Calculated properties

Q: What does hybrid DFT (HSE06) give for substitutional carbon on the oxygen site in Na1 O8 Ta3 in Ibam, no. 72 (16k site at (0.19, 0.36, 0.3)) (remark: further charges may be stable)?
A: The (2+/4+) charge transition level above the VBM is 2.94 eV, the (2+/4+) charge transition level below the CBM is 1.29 eV, the (0/2+) charge transition level above the VBM is 3.04 eV, the (0/2+) charge transition level below the CBM is 1.19 eV, the (2−/0) charge transition level above the VBM is 3.24 eV and the (2−/0) charge transition level below the CBM is 0.99 eV.

Task: estimate the hybrid DFT (HSE06) result for a native titanium interstitial in hexagonal barium metatitanate (remark: The perfect crystal gains by a distortion that a defect or a carrier set off in another calculation, so it is probably unstable at 0 K, and these numbers are for the undistorted form).
Answer: (3+/4+) charge transition level above the VBM 2.25 eV and (3+/4+) charge transition level below the CBM 1.06 eV

Task: estimate the DD-RSH-CAM result for substitutional indium on the cadmium site in Ag1 Al1 Cd2 O4 in I4̄2m, no. 121.
Answer: (0/+) charge transition level above the VBM 2.44 eV and (0/+) charge transition level below the CBM 0.02 eV

Task: estimate the r²SCAN+rVV10 with HSE06 band edges result for interstitial Ge in In2GeSe in I-42d (remark: further charges may be stable).
Answer: (+/2+) charge transition level above the VBM 0.48 eV, (+/2+) charge transition level below the CBM 0.01 eV, (0/+) charge transition level above the VBM 0.48 eV and (0/+) charge transition level below the CBM 0.00 eV

Q: What does r²SCAN+rVV10 with HSE06 band edges give for tellurium on the cadmium site in ordered Mg₀.₅Cd₀.₅Te in Pmn2₁, no. 31?
A: The (+/2+) charge transition level above the VBM is 0.24 eV, the (+/2+) charge transition level below the CBM is 2.11 eV, the (0/+) charge transition level above the VBM is 0.58 eV, the (0/+) charge transition level below the CBM is 1.77 eV, the (2−/0) charge transition level above the VBM is 1.48 eV and the (2−/0) charge transition level below the CBM is 0.88 eV.

Task: estimate the hybrid DFT (HSE06) result for the hydrogen interstitial in ordered ZnTe₀.₅Se₀.₅ in P4̄m2, no. 115.
Answer: (−/+) charge transition level above the VBM 1.27 eV and (−/+) charge transition level below the CBM 0.72 eV

Task: estimate the hybrid DFT (HSE06) result for substitutional strontium on the calcium site in alpha-calcium dihydride.
Answer: (0/2+) charge transition level above the VBM 0.98 eV and (0/2+) charge transition level below the CBM 3.07 eV

Task: estimate the r²SCAN+rVV10 with HSE06 band edges result for substitutional strontium on the silver site in Ag1 Cu1 Si1 Te4 Zn1 in I4̄, no. 82.
Answer: (0/+) charge transition level above the VBM 0.97 eV and (0/+) charge transition level below the CBM 0.01 eV